Simulation summary

When Si(CH3)2(ads) on Al-terminated CuAl2(001), θ phase is calculated with rev-vdW-DF2 (remark: this method missed its lab check), the ΔEf (vs. CH4(g), SiH4(g), H2(g)) is 0.03 eV.
We ran HSE on interstitial hydrogen in low-density amorphous InGaZnO4 (5.24 g/cm³) (site with 1 In neighbours, averaged over 5 sites) (remark: a learned potential made the glass; probably too shallow; leaves out levels buried in the valence band) and found that its occupied H single-particle level referenced to the conduction band edge, charge -1 is -2.17 eV.